Calculations on a neutral Cu vacancy in Mn6FeCu in Pm-3 (32-atom cell) with PBE (remark: doubtful) yield an average nearest-neighbor outward relaxation at the defect site of -0.082 Å and a maximum atomic displacement in the host lattice of 0.082 Å.

With PBE, we obtain for SnPb4MgSe5S in Pm, No. 6 an E_form of -0.63 eV/atom.

Calculations on intermetallic Hf2RuNi (110) in P4/mmm, No. 123 (film thickness 9.1 Å) with PBEsol yield a DOS near E_F (about ±0.2 eV) of 0.827 states/eV per atom.

Calculations on Os3RuP8 in C2/m with PBEsol yield a K_0 of 222 GPa.

Calculations on a neutral H interstitial in PtPdSe4 in P2/m (24-atom cell) with optB88-vdW yield a DOS near E_F (about ±0.4 eV) of 0.381 states/eV per atom.

Calculations on a sheet of Pt2SSe3 in Pm (1 layer) with r2SCAN+D3(BJ) yield a mean nearest-neighbor separation of 2.451 Å, a distance between the outermost atomic planes of 2.723 Å, a cell length a of 3.645 Å and a length of lattice vector b of 6.313 Å.

Calculations on Hf3TiO8 in Immm with PBE (remark: doubtful: it includes the strain energy of another functional's geometry) yield an E_form of -3.30 eV/atom.

Calculations on Hf2S in P63/mmc with PBE yield a DOS near E_F (about ±0.2 eV) of 0.435 states/eV per atom.

With optB86b-vdW, we obtain for the palladium tantalum selenide PdTa2Se5 in Cmcm, No. 63 a DOS near E_F (about ±0.4 eV) of 0.256 states/eV per atom.

Calculations on a neutral vacant Zr site (Va(Zr)) in ZrTe2 (zirconium ditelluride) in P-3m1, No. 164 (27-atom host supercell, Te-rich regime) with SevenNet-0 (machine-learned potential) (remark: doubtful: it includes the strain energy of another functional's geometry) yield a formation energy of 0.79 eV.

Calculations on a neutral vacant O site (Va(O)) (site 1 of 2) in orthorhombic perovskite strontium hafnate in Pnma, No. 62 (40-atom cell, chemical potentials of the pure elements) with r2SCAN+D3(BJ)-ATM (remark: doubtful: it includes the strain energy of another functional's geometry) yield a formation energy of 7.23 eV.

With PBE, we obtain for the (010) surface of indium aluminum gallium phosphide In2AlGaP4 in Cm, No. 8 (film thickness 8.1 Å) a CBM depth below vacuum of 4.00 eV.